First-principles data

We ran MVS on AlBP2 (space group Pmn21) and found that its calculated VBM–CBM gap is 1.03 eV.
When NbZrTa2Ge2 (space group I4mm) is calculated with hybrid DFT (HSE06), the calculated VBM–CBM gap is 0.00 eV.
We ran GLLB-SC on AlB2N3 (space group I-4m2, #119) (-0.5% isotropic strain within the (001) plane) and found that its calculated VBM–CBM gap is 5.48 eV.
We ran DFT (LDA) on TiTaAl4 (space group Amm2, #38) and found that its calculated VBM–CBM gap is 0.00 eV.